When the (001) facet of keatite (SiO₂) (4.6 Å thick film) is calculated with PBEsol, the electron affinity is 4.91 eV. When SiO2 (amorphous) is measured, the electron affinity is 0.9 eV (298 K). We ran r2SCAN+D4 on the (110) facet of tetragonal Mg₃ZnO₄ (space group P4/mmm) (10.6 Å thick film) and found that its electron affinity is 1.82 eV. When the (10-10) facet of rhombohedral MgZnO₂ (space group R-3m) (3.5 Å thick film) is calculated with PBE, the electron affinity is 4.11 eV. When the (10-10) facet of trigonal SnGe₃ (space group P-3m1) (H-terminated 7.2 Å slab) is calculated with LDA, the electron affinity is 3.53 eV. When the (11-20) facet of hexagonal La₂O₂S (space group P-3m1) (10.2 Å thick film) is calculated with r2SCAN, the electron affinity is 1.48 eV. We ran TPSS on the (10-10) facet of AlN (5.4 Å thick film) and found that its electron affinity is 2.95 eV. In the lab, AlN (P63mc) shows an electron affinity of 1.9 eV. We ran HSEsol on the (010) facet of orthorhombic TlVO₃ (space group Pbcm) (21.9 Å thick film) and found that its electron affinity is 3.93 eV. We ran HSE06 on the (001) facet of monoclinic LaYO₃ (space group C2/m) (22.9 Å thick film) and found that its electron affinity is 1.11 eV. When a 2D sheet of monoclinic WMoS₂Se₂ (space group Cm) (3 monolayers) is calculated with PBE+D3(BJ) (remark: doubtful), the electron affinity is 4.09 eV. When the (110) facet of rock-salt BaO (space group Fm-3m) (5.9 Å thick film) is calculated with PBE, the electron affinity is 1.57 eV. As measured, BaO (Fm-3m) has an electron affinity of 1.3 eV. When the (010) facet of monoclinic AgAlSSe (space group Cc) (12.5 Å thick film) is calculated with PBE+D3(BJ), the electron affinity is 4.09 eV. When the (11-20) facet of trigonal YScAlN₃ (space group P3m1) (9.5 Å thick film) is calculated with PBEsol, the electron affinity is 2.30 eV. We ran RPBE on the (001) facet of monoclinic Ag₂CO₃ (space group P2₁/m) (10.0 Å thick film) and found that its electron affinity is 4.65 eV. We ran rev-vdW-DF2 on a 2D sheet of monoclinic As₂Se₃ (space group C2/m) (2 monolayers) and found that its electron affinity is 4.52 eV. We ran PBEsol on the (010) facet of cotunnite-type BaH₂ (10.3 Å thick film) and found that its electron affinity is 1.10 eV. When the (110) facet of tetragonal AgInSe₂ (4.3 Å thick film) is calculated with r2SCAN, the electron affinity is 3.89 eV. When a 2D sheet of monoclinic GePtS₂Se₂ (space group P2/m) (1-layer slab) is calculated with r2SCAN+rVV10, the electron affinity is 4.94 eV. We ran PBE on the (010) facet of monoclinic Li₂GaAlO₄ (space group C2/m) (4.3 Å thick film) and found that its electron affinity is 3.29 eV. When the (11-20) facet of wurtzite AgBr (13.1 Å thick film) is calculated with PBE, the electron affinity is 4.56 eV. In experiments on AgBr (Fm-3m), the electron affinity is 3.5 eV. When the (11-20) facet of hexagonal SiSn (space group P6₃mc) (H-terminated 4.2 Å slab) is calculated with r2SCAN, the electron affinity is 2.62 eV. We ran PBEsol on the (010) surface of Sc2GaN3 (space group Immm) (4.5 Å film) and found that its electron affinity is 2.73 eV. We ran PBE+D3 on the (100) facet of tetragonal Ga₂AlP₃ (space group I-4m2) (5.8 Å thick film) and found that its electron affinity is 5.08 eV. We ran PBE0@PBE on the (11-20) facet of trigonal InAlSb₂ (space group P3m1) (4.5 Å thick film) and found that its electron affinity is 3.16 eV. We ran LDA+SOC on a sheet of InSbSeTe2 (space group R3m) (1 layer) (remark: doubtful) and found that its electron affinity is 4.56 eV.